Calculated properties

formula & space group & theory & shear modulus [GPa] & elastic modulus (E) [GPa] \\
\hline
Na$_{2}$CdF$_{4}$ & Pbam, #55 & r²SCAN+rVV10 & 23 & 61 \\